Calculated properties

## ZnCdSb$_{2}$P$_{2}$ in Pm, superlattice period 1 + 1
AM05 results
density of states within about 0.4 eV of the Fermi level: 0.340 states/eV per atom

## NbGeO4 in P-421m, 2 + 2 superlattice
vdW-DF3-opt1 results
density of states within about 0.4 eV of the Fermi level: 0.267 states/eV per atom

## YInN in P3m1, superlattice period 2 + 2
LAK results
density of states within about 0.4 eV of the Fermi level: 0.392 states/eV per atom

## NaLiTiCrSe4 in P2, 2 + 2 superlattice
LAK results
remark: doubtful
density of states within about 0.4 eV of the Fermi level: 0.218 states/eV per atom

## TaCoPtAl in Pmma
DFT (r2SCAN) results
remark: doubtful: the average over energy may be far from the value at the Fermi level itself, and can even change the other way
density of states within about 0.4 eV of the Fermi level: 0.726 states/eV per atom

## Ni$_{3}$Pd$_{3}$Sn$_{2}$ in Pmm2, superlattice period 1 + 1
optB88-vdW results
density of states within about 0.4 eV of the Fermi level: 0.722 states/eV per atom

## NbVCrAl in Ama2
DFT (r2SCAN) results
remark: doubtful: the average over energy may be far from the value at the Fermi level itself, and can even change the other way
density of states within about 0.4 eV of the Fermi level: 1.083 states/eV per atom

## Mn2CoRhZn4 in P4/mmm, 2 + 2 superlattice
hybrid DFT (HSE06) results
density of states within about 0.4 eV of the Fermi level: 0.282 states/eV per atom
spin polarisation near the Fermi level: -30.27 %
largest spin moment on one atom: 4.235 μB

## LaScZr$_{2}$P$_{4}$ in P2/m, superlattice period 1 + 1
SG4 results
density of states within about 0.4 eV of the Fermi level: 0.372 states/eV per atom

## Ta$_{3}$Nb$_{3}$Zn$_{2}$ in R32, superlattice period 1 + 1
MS-B86bl results
density of states within about 0.4 eV of the Fermi level: 1.225 states/eV per atom

## Th$_{2}$CuAgP$_{2}$O$_{2}$ in P$\bar{4}$m2
DFT-PBEsol results
density of states within about 0.4 eV of the Fermi level: 0.044 states/eV per atom

## CoNi in P4/nmm, superlattice period 4 + 4
DFT (LDA) results
density of states within about 0.4 eV of the Fermi level: 1.364 states/eV per atom
spin polarisation near the Fermi level: -44.59 %
largest spin moment on one atom: 1.541 μB
measured: CoNi (Fm-3m): ordered moment = 1.8 μB (for Co, neutron diffraction)

## TaAs in Pnma
DFT (r2SCAN) results
density of states within about 0.4 eV of the Fermi level: 0.364 states/eV per atom

## Pd$_{3}$AuIn in C2/c
DFT-PBEsol results
density of states within about 0.4 eV of the Fermi level: 0.432 states/eV per atom

## TiTaV$_{2}$Ge$_{2}$ in P4mm
AM05 results
density of states within about 0.4 eV of the Fermi level: 0.537 states/eV per atom

## V$_{2}$Rh in C2/m
HISS results
density of states within about 0.4 eV of the Fermi level: 0.531 states/eV per atom

## MnB in I4$_{1}$/amd
optB88-vdW results
density of states within about 0.4 eV of the Fermi level: 0.759 states/eV per atom
spin polarisation near the Fermi level: 25.23 %
largest spin moment on one atom: 1.494 μB

## W$_{2}$RhAg in P4/mmm
HSEsol results
density of states within about 0.4 eV of the Fermi level: 0.639 states/eV per atom

## Cr$_{4}$Ga in I4/m
r²SCAN-L results
density of states within about 0.4 eV of the Fermi level: 0.694 states/eV per atom

## Sc4SbAsS2 in R-3m, 1 + 1 superlattice
DFT (r2SCAN) results
density of states within about 0.4 eV of the Fermi level: 0.418 states/eV per atom

## MnP-type PdSi in Pnma
HSE12 results
density of states within about 0.4 eV of the Fermi level: 0.192 states/eV per atom

## FeCoZnSi in P4/mmm, 1 + 1 superlattice
PBEsol+SOC results
density of states within about 0.4 eV of the Fermi level: 0.976 states/eV per atom

## Ir2Co3Ni3 in Pmm2, 1 + 1 superlattice
TM results
density of states within about 0.4 eV of the Fermi level: 1.103 states/eV per atom
spin polarisation near the Fermi level: -43.61 %
largest spin moment on one atom: 1.841 μB

## TaTiSi in P4/nbm, superlattice period 2 + 2
HSE03 results
density of states within about 0.4 eV of the Fermi level: 0.464 states/eV per atom